DFT results

Ti2RuMo (P4/mmm) was studied in GGA-PBEsol, where its theoretical density equals 8.266 g/cm3, its mean nearest-neighbour distance equals 2.662 Å, its unit-cell edge length a equals 3.071 Å, its unit-cell parameter c equals 6.237 Å and its mean Mo-site bond distance (CN = 8) equals 2.696 Å.

Within GGA-PBEsol, ordered Ta0.25Nb0.75C (Pm-3m) is found to have a theoretical density of 9.589 g/cm3, a mean nearest-neighbour distance of 2.223 Å, a unit-cell edge length a of 4.447 Å, a mean separation ⟨d⟩ between tantalum and its 6 closest neighbors of 2.223 Å and a mean separation ⟨d⟩ between niobium and its 6 closest neighbors of 2.223 Å.